Calculated properties

Mg3ZnAl (C2/m), (100) surface, 10.4 Å film
functional: DFT-PBEsol
N(E) within ~0.2 eV of E_F: 0.329 states/eV per atom

CoRhAs2 (P21/m), (010) surface, 7.0 Å film
functional: WC
vacuum work function: 5.1 eV

AlIn4P5 (I-4m2)
functional: DFT-PBEsol
transverse sound velocity v_t of the polycrystalline aggregate: 2.812 km s⁻¹
θ_D from elastic constants: 322.4 K

BaNiO3 (P63mc), (11-20) surface, 5.6 Å film
functional: DFT-PBEsol
surface energy σ: 0.9 J/m^2